r²SCAN predicts that Pb<sub>2</sub>Ni<sub>4</sub>O<sub>9</sub>F<sub>2</sub> (C2/m, monoclinic) has a computed gap between occupied and unoccupied bands at the sampled k-points (may overestimate the band gap, reported as 0 below 0.1 eV) of 0.00 eV.